| compound | symmetry | system | theory | remark | result |
|---|---|---|---|---|---|
| Zn2Cd3SSe4 | Imm2 | +1.5% biaxial strain in the (001) plane | hybrid DFT (HSE06) | - | computed minimum direct band gap 1.772 eV; strain energy per atom 2.065 meV atom⁻¹; mean in-plane stress (negative in compression) 0.845 GPa |
| D019 WCo3 | P63/mmc | -1% uniaxial strain along [0001] | PET-OMat-S (machine-learned potential) | - | softest optical mode frequency at q = 0 (negative if unstable) 109.0 cm-1 |
| Lu2BiSbO6 | R3, rhombohedral | - | MACE-MPA-0 (machine-learned potential) | - | enthalpy of formation -2.6 eV/atom |
| nickel gallium silicide Ni2GaSi | P4/mmm, tetragonal | - | MS2 | - | computed energy gap 0.0 eV |
| ordered BiSbSe0.5Te2.5 | C2/m, monoclinic | - | r²SCAN+D3(BJ) | - | computed energy gap 0.3 eV |
| zinc cadmium telluride Zn5CdTe6 | P31m, trigonal | - | DFT (PBEsol) | - | enthalpy of formation -0.4 eV/atom |
| magnesium titanium tin carbide MgTi4SnC2 | P-6m2, hexagonal | - | hybrid DFT (HSE06) | - | computed energy gap 0.0 eV |
| GaAlNSb | P3m1, trigonal | - | SevenNet-l3i5 (machine-learned potential) | without LO-TO splitting | top zone-centre optical mode 612 cm-1 |
| cobalt palladium nickel arsenide Co2PdNi3As3 | Amm2, orthorhombic | - | AM05 | - | enthalpy of formation -0.3 eV/atom |
| ordered SrZn0.5Cd1.5GeSi | C2, monoclinic | - | DFT (r2SCAN) | - | calculated density 5.803 g/cm^3; mean nearest-neighbour (NN) spacing 2.718 Å; lattice parameter a 6.414 Å; unit-cell parameter b 10.84 Å; c-axis lattice parameter 6.416 Å; β (conventional cell) 90.21 degrees |
| Ta-Al-Cu compound TaAlCu4 | F-43m, cubic | - | DFT (PBEsol) | - | enthalpy of formation 0.0 eV/atom |
| Mg-Ag-In-Sn compound MgAgInSn | Cm, monoclinic | - | MACE-MPA-0 (machine-learned potential) | - | softest optical mode frequency at q = 0 (negative if unstable) 71.38 cm-1 |